Calculations on a ferroelectric Pca2_1 Hf₀.₅Zr₀.₅O₂(001) film sandwiched between Ta-terminated TaN(111) electrodes under short-circuit conditions (ordered alloy slab spanning 8 cation planes, NaCl-structure TaN constrained to the film's in-plane lattice, one domain, abrupt interfaces, 1/2 extra nitrogen per outermost cation at the top interface, P referenced to cubic fluorite and pointing at that interface) with RPBE on r2SCAN+rVV10 geometries (remark: not checked against measurements; an electrode reconstructed; the film became distorted at an interface; an electrode reconstructed in the reference capacitor) yield a shift in the top-electrode electron injection barrier, referenced to the stoichiometric interface of -0.84 eV. With RPBE on r2SCAN+rVV10 geometries, we obtain for a shorted capacitor of polar (Pca21) Hf0.5Zr0.5O2 (001) between O-ended IrO2(100) electrodes (8 cation planes thick, ordered alloy, rutile IrO2 strained to fit the film, abrupt single-domain model, polarization counted from cubic fluorite, with 1/2 O added for each outermost cation at its top interface, polarized toward the top interface, reached by spontaneous reversal from the opposite polarity) (remark: not checked against measurements; the reference film became distorted at an interface) a shift of the top interface's electron barrier from the stoichiometric interface's (with the stoichiometric capacitor polarized the opposite way) of -0.83 eV. Calculations on an orthorhombic (Pca2_1) Hf₀.₅Zr₀.₅O₂(001) ferroelectric capacitor with Mo(110) electrodes at zero bias (8 cation planes thick, ordered alloy, bcc Mo strained to fit the film, abrupt single-domain model, polarization counted from cubic fluorite, with W in place of all the outermost cations and 1 O added for each outermost cation at its top interface, polarized toward the top interface) with r2SCAN+rVV10 (remark: not checked against measurements) yield a shift in the top-electrode electron injection barrier, referenced to the stoichiometric interface of 0.08 eV. Calculations on a ferroelectric Pca2_1 HfO₂(001) film sandwiched between Ti-terminated TiN(111) electrodes under short-circuit conditions (8 cation planes thick, rock-salt TiN strained to fit the film, abrupt single-domain model, polarization counted from cubic fluorite, with 1/2 O removed and 1/2 F added for each outermost cation at its top interface, polarized toward the top interface) with PBEsol on r2SCAN+rVV10 geometries (remark: not checked against measurements) yield a shift in the top-electrode electron injection barrier, referenced to the stoichiometric interface of -0.24 eV. Calculations on a metal-ferroelectric-metal stack of (111)-oriented Pca2_1 Hf₀.₅Zr₀.₅O₂ and Pt(111) electrodes at zero bias (6 cation planes thick, ordered alloy, fcc Pt strained to fit the film, abrupt single-domain model, polarization counted from cubic fluorite, with Y in place of all the outermost cations and 1/2 O removed for each outermost cation at its top interface, polarized toward the top interface) with LDA on r2SCAN+rVV10 geometries (remark: not checked against measurements; an electrode reconstructed; an electrode reconstructed in the reference capacitor) yield a shift in the top-electrode electron injection barrier, referenced to the stoichiometric interface of 0.28 eV. With LDA on r2SCAN+rVV10 geometries, we obtain for a shorted capacitor of wurtzite Al0.67Sc0.33N (0001) between Ti-ended TiN(111) electrodes (8 cation planes thick, ordered alloy with zigzag chains of the rarer cation, rock-salt TiN strained to fit the film, single domain, with Mg in place of all the outermost cations at its top interface, polarized away from the top interface) (remark: not checked against measurements; the electrode is strained by up to 5.6%) a shift in the top-electrode electron injection barrier, referenced to the stoichiometric interface of 0.79 eV.